Simulation summary

When neutral antisite Sn on the Cd sublattice (site 2 of 2) in Cd₃S₄Sn [P4/mmm, No. 123] (32-atom cell) is calculated with DFT (r2SCAN), the average outward displacement of the defect's nearest neighbors is 0.068 Å and the maximum host-atom displacement is 0.106 Å. We ran DFT (r2SCAN) on neutral antisite Si on the Ge sublattice in Ge₂La₆Se₃Si [C2/m, No. 12] (36-atom cell) and found that its average outward displacement of the defect's nearest neighbors is -0.006 Å and its maximum host-atom displacement is 0.007 Å. We ran DFT (r2SCAN) on neutral antisite Sn on the Si sublattice (site 5 of 7) in Ge₄Si₇Sn [P3m1, No. 156] (36-atom cell) and found that its average outward displacement of the defect's nearest neighbors is 0.174 Å and its maximum host-atom displacement is 0.221 Å. When a neutral O vacancy (1-fold site) in SrGeV2O8 [P-3] (36-atom cell) is calculated with DFT (r2SCAN), the average outward displacement of the defect's nearest neighbors is 1.232 Å and the maximum host-atom displacement is 1.232 Å.